Computed values

Formula & Space group & Theory & Longitudinal speed of sound [km/s] & Transverse speed of sound [km/s] & Debye temperature [K] & observed \\
\hline
wurtzite InN & - & LAK & 5.73 & 3.09 & 405 & Debye temperature = 660 K (298 K) \\
CeB6 & #221 & PBE+D3 & 8.25 & 4.97 & 738 & Debye temperature = 381 K (298 K, from elastic constants, derived from measured elastic constants) \\
β-GaS & #194 & vdW-DF-cx & 3.95 & 2.35 & 254 & Debye temperature = 215 K (hexagonal) \\
Y3Ga5O12 & #230 & vdW-DF2 & 6.74 & 3.77 & 538 & Debye temperature = 585 K (garnet, from elastic constants) \\